Relaxed structures from a DFT study of C on Si's site next to Mg on Si's site in SiO2 (P3221)

They can include metastable forms and reference structures, such as a clean host or a free molecule. Learned potentials proposed many of the starting structures, and made any amorphous part.

A periodic cell (CMgO96Si46), relaxed in r2SCAN:
144
Lattice="-12.2978 4.2601 0 -2.4596 -12.7802 0 7.3787 4.2601 10.8319" pbc="T T T"
Si -11.071 -1.958 0.012
Si -1.163 -1.89 0.029
Si -8.481 2.203 0.066
O -4.578 -10.272 0.595
O -7.161 -6.026 0.647
O -4.654 -1.748 0.625
O -11.97 2.536 0.622
O -9.627 -1.693 0.674
O -7.024 2.386 0.707
O -2.222 -5.836 0.751
O -4.679 -6.81 0.915
O -9.597 -6.867 1.127
O -12.105 -2.489 1.143
O -7.144 -2.485 1.082
O -4.549 1.705 1.144
O -2.151 -2.329 1.218
O -9.533 1.786 1.212
O -2.202 -10.845 1.298
Si -11.146 -6.62 1.54
Si -6.077 -6.56 1.714
Si -8.582 -2.254 1.775
Si -3.647 -2.217 1.796
Si -5.983 1.919 1.848
Si -11.015 2 1.813
Si -3.642 -10.731 1.893
Si -1.23 -6.484 1.864
O -11.719 -7.905 2.295
O -6.553 -7.935 2.402
O -9.111 -3.661 2.354
O -4.096 -3.661 2.352
O -11.537 0.595 2.406
O -1.876 -7.821 2.478
O -6.499 0.544 2.52
O -1.827 0.668 2.452
O -11.129 -5.33 2.555
O -5.903 -5.46 2.88
O -8.458 -1.167 2.963
O -3.646 -1.158 3.014
O 1.29 -1.18 3.017
O -5.905 3.061 2.993
O -3.766 -9.602 3.073
O -1.068 -5.419 3.061
Si -10.132 -4.335 3.413
Si -5.04 -4.258 3.517
Si -7.431 -8.557 3.612
Si -0.088 -4.281 3.641
Si -7.517 -0.043 3.637
Si -2.682 -0.014 3.623
Si -10.066 4.27 3.563
Si -2.754 -8.494 3.665
O -6.02 -3.116 4.091
O -10.943 -3.173 4.197
O -8.452 1.137 4.218
O -8.334 -7.444 4.333
O -0.992 -3.129 4.309
O -3.634 1.065 4.347
O 1.355 1.143 4.284
O -3.659 -7.372 4.406
O -9.249 -5.08 4.543
O -9.016 3.665 4.641
O 0.907 -4.911 4.745
O -4.109 -4.8 4.716
O -1.667 -0.621 4.724
O -1.741 -9.134 4.756
O -4.012 3.625 4.762
O -6.668 -0.683 4.851
Si -8.549 2.289 5.344
Si -8.58 -6.263 5.404
Si 1.358 -6.326 5.398
Si -6.131 -2.118 5.365
Si -1.121 -1.965 5.413
Si -3.594 2.235 5.447
Si 1.287 2.292 5.415
Si -3.659 -6.154 5.465
O -4.668 -1.894 6.011
O -7.092 2.518 6.01
O 2.75 2.57 6.043
O -2.181 -5.95 6.066
O -7.2 -5.817 6.147
O -9.526 -1.833 6.139
O 0.303 -1.667 6.103
O -2.136 2.424 6.091
O -7.121 -2.764 6.448
O 0.267 -6.802 6.499
O 2.749 -2.427 6.522
O -2.145 -2.441 6.563
O -4.635 1.828 6.624
O 0.336 1.779 6.618
O -7.125 6.002 6.562
O -4.691 -6.431 6.681
Si -1.158 -6.514 7.181
Si -3.606 -2.19 7.179
Si 1.314 -2.236 7.226
Si 3.717 1.993 7.207
Si -6.084 2.18 7.202
Si -6.148 -6.183 7.328
Si -8.508 -2.476 7.263
Si -1.121 1.988 7.265
O -9.198 -3.92 7.642
O -1.731 -7.881 7.821
O 0.808 -3.643 7.831
O 3.155 0.583 7.765
O -3.976 -3.535 7.986
O -1.596 0.619 7.955
O -4.12 5.212 8.036
O -6.585 0.843 8.06
O -3.62 -0.967 8.224
O -6.006 3.371 8.268
O -1.045 -5.424 8.365
O -1.104 3.134 8.4
O -6.034 -5.019 8.497
O 1.391 -1.19 8.462
O 3.763 2.994 8.484
O -8.226 -1.708 8.609
Si 2.266 -8.574 8.965
Si -0.122 -4.271 8.998
Si -2.656 0.037 9.026
Si 2.255 0.059 8.998
Si -0.163 4.284 9.016
Si -5.086 4.432 9.06
Si -4.853 -4.131 9.175
C -7.151 0.818 9.243
O 4.127 -2.624 9.398
O 1.381 -7.374 9.591
O -1.079 -3.13 9.621
O 1.306 1.217 9.586
O -3.571 1.198 9.67
O -1.117 5.383 9.703
O -6.103 5.467 9.745
O -5.506 -2.891 10.141
O -6.747 0.096 10.144
O -3.955 -4.909 10.231
O 0.791 -4.886 10.18
O -1.82 -0.682 10.205
O 3.192 -0.415 10.239
O -4.211 3.682 10.186
O 0.801 3.706 10.175
O 5.74 3.739 10.152
Mg 5.009 -6.071 10.284
Si 1.341 -6.28 10.789
O -4.458 -2.099 10.819
Si -1.22 -2.05 10.81
Si 3.772 -1.79 10.819
Si 1.273 2.297 10.793

A periodic cell (CMgO96Si46, charge -1, net moment 1 μB), relaxed in r2SCAN:
144
Lattice="-12.2978 4.2601 0 -2.4596 -12.7802 0 7.3787 4.2601 10.8319" pbc="T T T"
Si -8.482 -6.248 0.001
Si -10.994 -1.968 0.009
Si -6.057 -2.005 -0.001
Si -1.198 -1.971 0.046
Si -8.496 2.194 0.042
O -4.476 -10.247 0.302
C -13.065 -6.912 0.27
O -11.82 -6.479 0.392
O -2.136 -6.066 0.58
O -7.021 -5.993 0.624
O -12.007 2.518 0.643
O -4.614 -1.765 0.664
O -9.54 -1.717 0.663
O -7.03 2.414 0.657
O -7.085 -2.508 1.143
O -1.571 -11.088 1.176
O -9.414 -6.814 1.206
O -4.587 -6.712 1.203
O -11.992 -2.505 1.158
O -2.181 -2.534 1.197
O -9.541 1.769 1.194
O -4.504 1.79 1.154
Mg -3.486 -10.92 1.757
Si -10.896 -6.633 1.785
Si -6.057 -6.519 1.821
Si -1.172 -6.547 1.793
Si -8.525 -2.233 1.809
Si -11.01 2.032 1.818
Si -5.959 1.963 1.793
Si -3.641 -2.299 1.85
O -6.591 -7.909 2.421
O -4.199 -3.724 2.387
O -1.66 0.208 2.383
O -11.405 -7.957 2.52
O -1.693 -7.889 2.48
O -9.061 -3.607 2.459
O 0.77 -3.604 2.469
O -6.485 0.582 2.46
O -10.974 -5.364 2.768
O -1.111 -5.373 2.909
O -6.048 -5.433 3.023
O -8.421 -1.112 2.965
O 1.381 -1.098 2.967
O -5.965 3.087 2.961
O -3.649 -1.306 3.117
O -3.528 -9.709 3.187
Si -10.042 -4.282 3.547
Si -7.474 -8.562 3.602
Si -5.1 -4.264 3.612
Si -0.176 -4.264 3.6
Si -2.6 -0.123 3.582
Si -7.467 0.019 3.611
Si -9.986 4.283 3.647
Si -2.636 -8.533 3.662
O -11.002 -3.185 4.228
O -6.031 -3.099 4.237
O -3.527 1.081 4.199
O -8.403 1.188 4.219
O 1.419 1.225 4.22
O -8.416 -7.433 4.274
O -3.525 -7.306 4.281
O -1.105 -3.15 4.295
O -9.139 -4.97 4.695
O 0.779 -4.924 4.728
O -1.59 -9.01 4.849
O -4.158 -4.817 4.803
O -6.596 -0.605 4.821
O -9.103 3.649 4.839
O -4.075 3.603 4.756
O -1.78 -0.669 4.898
Si -8.533 -6.289 5.402
Si 1.274 -6.309 5.381
Si -3.613 -6.204 5.429
Si -6.068 -2.004 5.426
Si -3.573 2.188 5.359
Si -8.525 2.263 5.42
Si 1.333 2.337 5.4
Si -1.178 -2.033 5.464
O -9.536 -1.857 5.974
O 2.813 2.501 6.035
O -7.095 -5.958 6.064
O -2.159 -5.95 6.076
O -4.61 -1.789 6.076
O 0.303 -1.78 6.066
O -2.156 2.418 6.087
O -7.078 2.536 6.071
O -4.62 1.73 6.525
O -4.62 -6.668 6.618
O 0.291 -6.748 6.582
O 2.771 -2.552 6.563
O -7.072 -2.511 6.593
O 0.351 1.778 6.563
O -7.05 5.992 6.586
O -2.144 -2.576 6.653
Si -1.167 -6.493 7.225
Si -6.089 -6.447 7.236
Si -8.553 -2.266 7.192
Si 1.317 -2.283 7.217
Si -3.599 -2.234 7.25
Si -6.043 2.027 7.204
Si -1.108 1.972 7.217
Si 3.785 1.993 7.215
O 0.785 -3.664 7.849
O -1.699 -7.874 7.862
O 3.246 -7.884 7.897
O -1.557 0.592 7.928
O 3.252 0.61 7.851
O -6.615 0.665 7.87
O -4.138 4.958 7.897
O -4.165 -3.564 7.965
O 3.762 -5.32 8.262
O -1.125 -5.373 8.385
O -6.033 -5.323 8.412
O 1.404 -1.162 8.38
O -3.521 -1.072 8.364
O -5.956 3.147 8.364
O -1.065 3.104 8.372
O 3.844 3.108 8.373
Si 2.267 -8.493 9.042
Si -0.166 -4.246 9.022
Si -2.571 0.03 9.049
Si 2.322 0 9.021
Si -7.641 0.066 8.972
Si -0.14 4.246 9.024
Si -5.071 4.309 9.048
Si -5.023 -4.284 9.099
O 1.255 -7.376 9.596
O -1.08 -3.051 9.623
O 3.705 -3.071 9.623
O 1.378 1.142 9.658
O -3.505 1.198 9.653
O -1.106 5.343 9.706
O -6.028 5.425 9.702
O -5.974 -3.212 9.946
O -6.585 -0.471 10.118
O -4.064 -4.938 10.204
O 0.71 -4.856 10.205
O 3.256 -0.585 10.201
O 0.809 3.637 10.179
O -4.138 3.68 10.21
O 5.647 3.651 10.21
O -1.721 -0.608 10.273
Si 1.403 -6.224 10.767
Si 3.753 -1.985 10.829
